Computed values

* GaAlPSb (Pmm2), +2% biaxial strain in the (010) plane, other dimensions held: PET-OMat-S+D3(BJ) (machine-learned potential) strain-induced change in total energy 8.927 meV atom⁻¹, average in-plane stress (tensile positive) 2.825 GPa
* RhCu (Pmma), +1.2% uniaxial strain along [010]: MACE-MPA-0 (machine-learned potential) strain-induced change in total energy 0.925 meV atom⁻¹, longitudinal stress in uniaxial tension (+) or compression (−) 1.805 GPa
* TiWN (P3m1), +3% uniaxial strain along [0001]: PET-OMAD-S (machine-learned potential) strain-induced change in total energy 8.539 meV atom⁻¹, longitudinal stress in uniaxial tension (+) or compression (−) 7.777 GPa
* rhombohedral Lu$_2$Zn$_{17}$ (R$\bar{3}$m), (0001) plane strained biaxially by +0.8%: PET-OMAD-S (machine-learned potential) strain-induced change in total energy 1.029 meV atom⁻¹, average in-plane stress (tensile positive) 1.364 GPa
* MoS$_2$ (molybdenum disulfide), nanosheet, -1.6% in-plane uniaxial strain perpendicular to the shortest lattice vector: GFN1-xTB (tight binding) strain-induced change in total energy 2.023 meV atom⁻¹, in-plane uniaxial stress (+ tensile, − compressive) -1.327 N/m
* CdI2-type magnesium iodide (P$\bar{3}$m1), (0001) plane strained biaxially by +1.2%: CHGNet 0.3.0+D3(BJ) (machine-learned potential) strain-induced change in total energy 0.899 meV atom⁻¹, average in-plane stress (tensile positive) 0.365 GPa
* orthorhombic O$_4$TiV (Pnc2), (100) plane strained biaxially by -2.4%: MACE-MPA-0 (machine-learned potential) strain-induced change in total energy 11.81 meV atom⁻¹, average in-plane stress (tensile positive) -7.747 GPa
* cubic WO$_3$ (tungsten trioxide) (Pm$\bar{3}$m), (001) plane strained biaxially by -0.5%: r²SCAN strain-induced change in total energy 1.745 meV atom⁻¹, average in-plane stress (tensile positive) -3.636 GPa
* tetragonal IrNa$_4$O$_4$ (I4/m), uniaxial strain ∥ [110]: -3.6%: SevenNet-0 (machine-learned potential) strain-induced change in total energy 1.677 meV atom⁻¹, longitudinal stress in uniaxial tension (+) or compression (−) -1.326 GPa
* trigonal Bi$_4$GeTe$_7$ (P$\bar{3}$m1), (0001) plane strained biaxially by +0.5%: GFN1-xTB (tight binding) strain-induced change in total energy 0.252 meV atom⁻¹, average in-plane stress (tensile positive) 0.244 GPa
* tetragonal S$_2$SeZn$_3$ (I$\bar{4}$m2), (001) plane strained biaxially by -0.5%: Stillinger-Weber (force field) strain-induced change in total energy 0.326 meV atom⁻¹, average in-plane stress (tensile positive) -0.498 GPa
* rhombohedral CdPbSSe (R3m), (10$\bar{1}$0) plane strained biaxially by +1%: PET-OMAD-S (machine-learned potential) strain-induced change in total energy 1.216 meV atom⁻¹, average in-plane stress (tensile positive) 0.821 GPa